Q: What does HSE06 give for a Si-on-Al substitution paired with a missing O atom in theta-aluminium oxide (remark: some electrons of Si_Al–v_O(-4) may be the host's own; Si_Al–v_O(-4) may not be converged; shallow levels aren't counted)?
A: The lowest stable charge state is -4 e.

Task: estimate the HSE06 result for an aluminum–oxygen divacancy in rhombohedral lanthanum aluminum oxide (remark: a level of v_Al–v_O may be missing; shallow levels aren't counted).
Answer: lowest stable charge state -3 e

Q: What does HSE06 give for an Al-on-Si substitution paired with a C-on-O substitution in alpha-quartz silicon dioxide (remark: Al_Si–C_O(-3) is lower with its parts further apart; Al_Si–C_O(-3) may not be converged; shallow levels aren't counted)?
A: The lowest stable charge state is -3 e.